Q: What does r2SCAN give for interstitial Ag diffusion in Mo2N (dimolybdenum nitride) [I41/amd, tetragonal]?
A: The Bader charge of Ag (at the transition state) is -0.23 e, the magnetic moment of Ag (at the transition state) is 0.0 μB, the relaxation volume (at the transition state) is 24.5 Å³, the shortest Ag-Mo distance (at the transition state) is 2.35 Å and the shortest Ag-N distance (at the transition state) is 2.46 Å.

Q: What does transition-state theory on optB88-vdW//r²SCAN+rVV10 give for pinacolborane adsorbed on bare Ru(0001) (1.01 nm² cell, gas at 10 Pa) (remark: not checked against measurements)?
A: The log10 of the equilibrium fractional coverage by the intact molecule, ignoring reactions (250 °C) is -6.4.

Task: estimate the transition-state theory on HSE06-D3(BJ)//r²SCAN+rVV10 result for the reaction H* + H* → H2(g) (recombinative desorption) at two bonded surface atoms (Al-H and N-H) on otherwise bare GaN(10-10) (slab model with a 1.32 nm² lateral cell) (remark: r2SCAN+rVV10 missed its lab check on barriers).
Answer: log10 of the rate constant of crossing the barrier in s⁻¹ (700 °C) 3.5, log10 of the rate constant of crossing the barrier in s⁻¹ (900 °C) 5.2 and log10 of the rate constant of crossing the barrier in s⁻¹ (1100 °C) 6.4

Q: What does HSE06-D3(BJ) on r²SCAN+rVV10 geometries give for an antiparallel bilayer of SnS2 on GaS midway between AbbA BaC and AbbA CbA stacking (sites lettered from the bottom, anions in capitals, strained to a common lattice) (remark: not checked against measurements; sensitive to the layer spacing, which this method didn't relax)?
A: The energy relative to AbbA BaC stacking is 18.98 meV per unit cell.

Q: What does r2SCAN give for a Ga atom (bonded to 5 O at 1.86 to 2.10 Å) in Ga2O3 in the amorphous state (defect-free, melt-quenched sample 4) (remark: such values missed their lab check; a learned potential made the glass)?
A: The quadrupole coupling C_Q of ⁷¹Ga is -20.8 MHz and the field-gradient asymmetry η is 0.27.

Task: estimate the HSE06 result for a defect pair of H in an interstitial position and a Cl substitutional on C in 4H-silicon carbide [P63mc, hexagonal] (4H polytype, charge +1, spin 1/2, on the quasi-cubic site of C, about C1 symmetry, nucleus: Si with 4 C at 1.88 to 1.89 Å, 4.88 Å from the atom with the most spin).
Answer: net spin on the atom (in its Voronoi cell) 0.009 electrons, net s spin on the atom (in its PAW sphere) 0.004 electrons and net p spin on the atom (in its PAW sphere) 0.003 electrons

Q: What does ωB97X-D3(BJ) give for gaseous Cu(NH2)⁻ (doublet, anion of: amidocopper)?
A: The Hirshfeld charge on the Cu atom is -0.47 e, the Hirshfeld charge on the amido ligand is -0.53 e, the Hirshfeld spin population on the Cu atom is 0.91 and the Hirshfeld spin population on the amido ligand is 0.09.

Q: What does a mean-field microkinetic model on rev-vdW-DF2 (worse than guessing on published processes) give for thermal ALD of molybdenum films on Mo(110) from Mo(CO)6, with N2H4 as the second reactant (doses: 10 Pa for 2 s then 100 Pa for 10 s, with 5 s purges) (remark: this model missed its lab check; the model has no sink for the precursor's carbon, so any that stays limits growth; saturation is unsure, as dense layers rebuild the surface; unlimited, CVD-like growth from an endless supply of gas, with solid MoN favoured)?
A: The net Mo growth per cycle (400 °C) is 27000 atoms/nm².